With HSE06-D3(BJ)//r²SCAN+rVV10 with a CCSD(T) cluster correction, we obtain for the reaction B-O-H* + GaMe3 → B-O-GaMe2* + CH4 (next cycle's ligand exchange; following O-H* + BCl3 → O-BCl2* + HCl and then O-BCl2* + H2O → O-BCl(OH)* + HCl and then O-BCl(OH)* + H2O → O-B(OH)2* + HCl; the grafted B is bonded to one O of the surface) on α-cristobalite SiO₂(101) with a single-silanol density of 4.9 nm⁻² (1.63 nm² cell) (remark: r2SCAN+rVV10 missed its lab check on barriers) a barrier height ΔE‡ referenced to the adsorbed reactant state of 1.19 eV, a TS energy relative to isolated reactants of 0.31 eV, an E(TS) − E(adsorbed products) of 1.71 eV and an overall energy barrier including desorption (largest rise from any state to a subsequent one) of 1.19 eV.